First-principles data

- CH3CH(CH3)OH* → CH3CH(CH2)OH* + H* on acac-precovered Mo(110) (2.3 acac/nm²), 1.75 nm² cell, acac: acetylacetonate: r²SCAN+rVV10//rev-vdW-DF2 (remark: the same calculation in rev-vdW-DF2 missed its lab check on clean surfaces' barriers; the layer has a lower arrangement that the search missed; any barrier to entering the layer is left out) transition-state energy referenced to the vapor-phase reactant -0.05 eV
- reaction Rh(MeCp)(chd)* → Rh(cyclo[CH2CHCHCHCHCH])(MeCp)* + H* on Rh(211) precovered with 7.9 O per nm², 1.78 nm² cell, chd: 1,3-cyclohexadiene: rev-vdW-DF2 (remark: this method missed its lab check on clean surfaces' barriers; the surface itself rearranges; the layer rearranges into a higher form than its reference, and a lower one may exist) transition-state energy referenced to the vapor-phase reactant -0.23 eV
- (CH3)3CNH2* → CH3C(CH2)(CH3)NH2* + H* on Ru(0001) at a DMBD precoverage of 1.3 nm⁻², 1.59 nm² cell, dmbd: 2,3-dimethylbutadiene: r²SCAN+rVV10//rev-vdW-DF2 (remark: the same calculation in rev-vdW-DF2 missed its lab check on clean surfaces' barriers; any barrier to entering the layer is left out) transition-state energy referenced to the vapor-phase reactant -0.79 eV
- Zn(C2H5)Cl* dissociation into ZnCl* and C2H5* on Ir(111): r²SCAN+rVV10//rev-vdW-DF2 (remark: the same calculation in rev-vdW-DF2 missed its lab check) transition-state energy referenced to the vapor-phase reactant -1.78 eV
- the reaction Cu(Me-amd)* → Cu* + Me-amd* on Al-terminated θ-CuAl2(001) precovered with 15.7 Al per nm², 1.46 nm² cell, Me-amd: N,N'-dimethylacetamidinate: r²SCAN+rVV10//rev-vdW-DF2 (remark: the same calculation in rev-vdW-DF2 missed its lab check on clean surfaces' barriers) transition-state energy referenced to the vapor-phase reactant -4.92 eV
- Cl loss from MoOCl4* to give MoOCl3* and Cl* on the Si-terminated (112) facet of tetragonal-phase MoSi2 already covered by 6.5 Cl adatoms per nm², 1.24 nm² surface supercell: optB88-vdW//rev-vdW-DF2 (remark: the same calculation in rev-vdW-DF2 missed its lab check on clean surfaces' barriers; the saddle has no imaginary mode on a rigid slab; the surface itself rearranges; the layer rearranges into a higher form than its reference, and a lower one may exist; may include a further rebuilding of the surface; any barrier to entering the layer is left out) transition-state energy referenced to the vapor-phase reactant -0.48 eV
- reaction Ni(EtCp)2* → Ni(cyclo[C(CHCH3)CHCHCHCH])(EtCp)* + H* on Ni/Si-terminated NiSi(111) precovered with 1.3 (EtCp) per nm², 1.54 nm² surface supercell: optB88-vdW//rev-vdW-DF2 (remark: the same calculation in rev-vdW-DF2 missed its lab check on clean surfaces' barriers; any barrier to entering the layer is left out) transition-state energy referenced to the vapor-phase reactant -1.42 eV
- Al(CH3)2Cl* → Al(CH3)Cl* + CH3* on the Al/Ir-terminated IrAl(110) surface with 3.9 preadsorbed Al atoms/nm², 1.02 nm² surface supercell: optB88-vdW//rev-vdW-DF2 (remark: the same calculation in rev-vdW-DF2 missed its lab check on clean surfaces' barriers; the saddle is mainly another motion than the bond's breaking; further bonds break past the saddle) transition-state energy referenced to the vapor-phase reactant -1.18 eV
- reaction TiCpCl3* → Ti(cyclo[CCHCHCHCH])Cl3* + H* on Al-terminated Al3Ti(110) precovered with 8.6 Cl per nm², 1.4 nm² surface supercell: r²SCAN+rVV10//rev-vdW-DF2 (remark: the same calculation in rev-vdW-DF2 missed its lab check on clean surfaces' barriers; the surface itself rearranges; the layer rearranges into a higher form than its reference, and a lower one may exist; may include a further rebuilding of the surface; the layer is metastable) transition-state energy referenced to the vapor-phase reactant 1.54 eV
- reaction Ni(tmeda)Cl2* → NiCl2* + tmeda* on Al/Ni-terminated NiAl(110) precovered with 6.1 Cl per nm², 1.64 nm² cell, tmeda: tetramethylethylenediamine: rev-vdW-DF2 (remark: this method missed its lab check on clean surfaces' barriers; the barrier may be too high, as the path starts above the reactants' lowest state; the search may have missed a lower arrangement of the layer; the path may rise further; any barrier to entering the layer is left out; only an estimate, as no saddle converged) transition-state energy referenced to the vapor-phase reactant -1.12 eV
- reaction Ti(CH3)2Cp2* → Ti(CH2)(CH3)Cp2* + H* on Si-terminated C54-TiSi2(111) precovered with 8.8 Si per nm², 1.82 nm² surface supercell: r²SCAN+rVV10//rev-vdW-DF2 (remark: the same calculation in rev-vdW-DF2 missed its lab check on clean surfaces' barriers; the search may have missed a lower arrangement of the layer; only an estimate, as no saddle converged) transition-state energy referenced to the vapor-phase reactant -0.25 eV, change in transition-state energy from the clean surface, with both energies relative to the gas -0.02 eV